Simulation summary

r²SCAN-L run on trigonal Pd₄Ag₅Sn₃ in P3m1 finished: electronic DOS in a window of about ±0.4 eV centered on the Fermi energy = 0.366 states/eV per atom
BEEF-vdW run on tetragonal Fe₅GaAl₂ in I4/mmm, neutral Ga vacancy (V_{Ga}), simulation box of 32 atoms finished: electronic DOS in a window of about ±0.4 eV centered on the Fermi energy = 1.020 states/eV per atom, spin polarization near E_F = -35.68 %, M_tot per cell = 29.97 μ_B, maximum local spin moment = 2.356 μ_B